With r²SCAN, we obtain for BiClS [No. 62] a hole effective mass in the heaviest direction of 1.54 mₑ, an energy separation between the highest and second-highest valence bands at the VBM k-point of 0.33 eV, a smallest splitting between the lowest and next conduction bands near the conduction band minimum of 0.80 eV, a minimum VB1–VB2 splitting over states near the VBM of 0.05 eV and a limited conduction-band density-of-states mass md from r²SCAN of 0.36 mₑ.